DFT results

## orthorhombic PtO2 (110) with a monoclinic Zn3Mo2O9 (10-2) overlayer
r2SCAN+rVV10 results
work of separation W_sep: 1.32 J m-2
shortest interatomic distance across the interface: 1.92 Å
interfacial dipole: -0.611 eV

## cubic SrSe (100) with a cubic PbSe (100) overlayer
r2SCAN+rVV10 results
work of separation W_sep: 0.862 J m-2
shortest interatomic distance across the interface: 3.08 Å
interfacial dipole: 0.955 eV

## orthorhombic AlGaN2 (010) [wurtzite (10-10)] with a monoclinic Nb2O5 (001) overlayer, coincidence cell 2
r2SCAN+rVV10 results
work of separation W_sep: 0.808 J m-2
shortest interatomic distance across the interface: 1.90 Å
interfacial dipole: 0.872 eV

## P-3m1 ZrTe2(0001) on P-3m1 CaZn2As2(0001)
r2SCAN+rVV10 results
remark: this method failed a lab check: work of separation
work of separation W_sep: 0.585 J m-2

## fcc Cu (100) with a body-centered cubic Li (100) overlayer, coincidence cell 2
r2SCAN+rVV10 results
work of separation W_sep: 2.04 J m-2
shortest interatomic distance across the interface: 2.47 Å
Φ(Li) − Φ(Cu): -1.66 eV

## orthorhombic InGaN2 (010) [wurtzite (10-10)] with a tetragonal Pd4Se (100) overlayer, coincidence cell 2
r2SCAN+rVV10 results
remark: this method failed a lab check: work of separation
work of separation W_sep: 2.70 J m-2

## Pm-3m BaMoO3(100) on Fm-3m VN(100), fit 2
r2SCAN+rVV10 results
work of separation W_sep: 1.78 J m-2
shortest interatomic distance across the interface: 1.99 Å
Φ(BaMoO3) − Φ(VN): -0.403 eV

## zinc-blende BN (110) with a ferroelectric orthorhombic HfO2 (110) overlayer
r2SCAN+rVV10 results
work of separation W_sep: 2.60 J m-2
shortest interatomic distance across the interface: 1.55 Å
interfacial dipole: -3.16 eV

## TiO2 (101) (P42/mnm) with an orthorhombic Cu3Sn (100) overlayer
r2SCAN+rVV10 results
remark: this method failed a lab check: work of separation
work of separation W_sep: 0.945 J m-2

## Pt (001) on top of β-NaFeO2-structured LiGaO2 (010)
r2SCAN+rVV10 results
remark: this method failed a lab check: a work of adhesion's change between two substrates
work of separation W_sep: 1.67 J m-2
W_adh (upper limit 2 × metal surface energy): 1.67 J m-2
Young's contact angle: 109 deg

## body-centered cubic W (111) with a cubic LaRu2 (100) overlayer, coincidence cell 3
r2SCAN+rVV10 results
work of separation W_sep: 4.91 J m-2
shortest interatomic distance across the interface: 2.45 Å
Φ(LaRu2) − Φ(W): -0.569 eV

## I4/mmm In(110) on I4/mmm NbGa3(001), fit 3
r2SCAN+rVV10 results
work of separation W_sep: 1.74 J m-2
shortest interatomic distance across the interface: 2.78 Å
Φ(In) − Φ(NbGa3): -0.294 eV

## cubic YZn (100) with a hexagonal Mg (0001) overlayer
r2SCAN+rVV10 results
work of separation W_sep: 1.87 J m-2
shortest interatomic distance across the interface: 2.55 Å
Φ(Mg) − Φ(YZn): -0.491 eV

## kesterite-type Cu2ZnSnS4 (001) with an orthorhombic K2S3 (010) overlayer
r2SCAN+rVV10 results
work of separation W_sep: 0.928 J m-2
shortest interatomic distance across the interface: 2.24 Å

## Fm-3m Pt(100) on Pnma ZrPtGe(100)
r2SCAN+rVV10 results
work of separation W_sep: 5.51 J m-2
shortest interatomic distance across the interface: 2.50 Å
Φ(Pt) − Φ(ZrPtGe): 2.15 eV

## zircon-type HfSiO4 (101) with a tetragonal InGaSb2 (100) [zincblende (110)] overlayer
r2SCAN+rVV10 results
work of separation W_sep: 0.555 J m-2
shortest interatomic distance across the interface: 2.34 Å
interfacial dipole: 0.816 eV

## columbite-type MgNb2O6 (010) with a 3C-Ag (111) overlayer, coincidence cell 3
r2SCAN+rVV10 results
remark: this method failed a lab check: work of separation
work of separation W_sep: 0.703 J m-2

## Pnnm PtO2(100) on P63/mmc MoTe2(0001), fit 2
r2SCAN+rVV10 results
work of separation W_sep: 0.713 J m-2
shortest interatomic distance across the interface: 2.59 Å
interfacial dipole: 2.26 eV

## tetragonal InGaAs2 (100) [zincblende (110)] with a hexagonal Nb2AlC (0001) overlayer
r2SCAN+rVV10 results
remark: this method failed a lab check: work of separation
work of separation W_sep: 2.90 J m-2

## InSe (0001) (P63/mmc) with a tetragonal Mn2Au (110) overlayer
r2SCAN+rVV10 results
remark: this method failed a lab check: work of separation
work of separation W_sep: 0.467 J m-2

## rhombohedral HgIn (01-12) with a tetragonal TiGa3 (101) overlayer
r2SCAN+rVV10 results
work of separation W_sep: 1.76 J m-2
shortest interatomic distance across the interface: 2.96 Å
Φ(TiGa3) − Φ(HgIn): 0.400 eV

## P-6m2 WN(10-12) on I4/mmm Ba2ZrO4(001), fit 2
r2SCAN+rVV10 results
remark: this method failed a lab check: work of separation
work of separation W_sep: 1.95 J m-2

## hexagonal ZnO (10-10) with a M-LiTa3O8 (010) overlayer
r2SCAN+rVV10 results
work of separation W_sep: 1.84 J m-2
shortest interatomic distance across the interface: 1.95 Å
interfacial dipole: 0.790 eV

## cubic BaSnO3 (110) with a tetragonal BaAu2O4 (110) overlayer
r2SCAN+rVV10 results
work of separation W_sep: 1.09 J m-2
shortest interatomic distance across the interface: 1.97 Å
interfacial dipole: 0.974 eV

## cubic Si (110) with a TiSi2 (021) (Cmcm) overlayer
r2SCAN+rVV10 results
remark: this method failed a lab check: work of separation
work of separation W_sep: 2.23 J m-2

## B1 LiH (100) with an orthorhombic FeAl6 (001) overlayer
r2SCAN+rVV10 results
remark: this method failed a lab check: work of separation
work of separation W_sep: 0.550 J m-2

## hexagonal WC (10-10) with a cubic SrHg (110) overlayer
r2SCAN+rVV10 results
work of separation W_sep: 2.30 J m-2
shortest interatomic distance across the interface: 2.48 Å
Φ(SrHg) − Φ(WC): -2.49 eV

## α-CaF2 (110) with a cubic Cu3TaS4 (110) overlayer
r2SCAN+rVV10 results
work of separation W_sep: 0.577 J m-2
shortest interatomic distance across the interface: 1.92 Å
interfacial dipole: 0.945 eV

## tetragonal CuInS2 (110) with a rhombohedral KLaO2 (10-14) overlayer
r2SCAN+rVV10 results
work of separation W_sep: 0.689 J m-2
shortest interatomic distance across the interface: 2.05 Å
interfacial dipole: -1.72 eV

## P63/mmc Nb2GaC(0001) on 4H SiC(0001)A
r2SCAN+rVV10 results
remark: this method failed a lab check: work of separation
work of separation W_sep: 5.34 J m-2

## cubic InP (110) with a rhombohedral NaTmS2 (10-14) overlayer
r2SCAN+rVV10 results
work of separation W_sep: 0.647 J m-2
shortest interatomic distance across the interface: 2.69 Å
interfacial dipole: -1.04 eV

## cubic BaSnO3 (110) with an orthorhombic CsS (101) overlayer
r2SCAN+rVV10 results
work of separation W_sep: 0.714 J m-2
shortest interatomic distance across the interface: 2.71 Å
interfacial dipole: -3.24 eV